Computed values

compound, symmetry, functional, result
orthorhombic TiTaNi2Si4, #25, MACE-MPA-0 (machine-learned potential), shear modulus (Hill average) 66.89 GPa; Young's modulus (Hill average) 176.8 GPa; highest zone-centre vibration of the computed cell 327.1 cm⁻¹; Poisson's ratio (Hill average) 0.321; longitudinal speed of sound in a polycrystal 6.000 km/s; transverse speed of sound in a polycrystal 3.078 km/s
Ta8Sn, I4/mmm, PET-MAD-S 1.6 (machine-learned potential), shear modulus (Hill average) 32.76 GPa; Young's modulus (Hill average) 91.58 GPa; elastic constant C11 168.2 GPa; elastic constant C12 150.1 GPa; elastic constant C13 128.1 GPa; elastic constant C33 192.9 GPa
rhombohedral PtNi6, #148, EAM (force field), shear modulus (Hill average) 77.98 GPa; Young's modulus (Hill average) 206.8 GPa; elastic constant C11 327.6 GPa; elastic constant C12 146.2 GPa; elastic constant C13 122.9 GPa; elastic constant C33 347.2 GPa
NaSr4B3N6, Im-3m, PET-OMAD-S (machine-learned potential), shear modulus (Hill average) 42.61 GPa; Young's modulus (Hill average) 106.9 GPa; elastic constant C11 162.1 GPa; elastic constant C12 27.81 GPa; elastic constant C44 31.17 GPa; Poisson's ratio (Hill average) 0.254
rhombohedral Sc4InAl2N7, #166, PBEsol, shear modulus (Hill average) 140.2 GPa; Young's modulus (Hill average) 346.3 GPa; elastic constant C11 422.6 GPa; elastic constant C12 130.8 GPa
cubic MgS, #216, HSE06, shear modulus (Hill average) 21.10 GPa; Young's modulus (Hill average) 56.61 GPa; elastic constant C11 74.81 GPa; elastic constant C12 51.81 GPa; elastic constant C44 31.66 GPa; Poisson's ratio (Hill average) 0.341
monoclinic MoRuNi, #11, PET-OMat-S (machine-learned potential), shear modulus (Hill average) 98.70 GPa; Young's modulus (Hill average) 261.5 GPa; Poisson's ratio (Hill average) 0.325; longitudinal speed of sound in a polycrystal 6.003 km/s; transverse speed of sound in a polycrystal 3.058 km/s; elastic Debye temperature 429.4 K
Li2CdSiSe4, I-42m, PBEsol, shear modulus (Hill average) 14.63 GPa; Young's modulus (Hill average) 38.90 GPa; elastic constant C11 56.70 GPa; elastic constant C12 38.28 GPa; elastic constant C13 28.87 GPa; elastic constant C33 44.23 GPa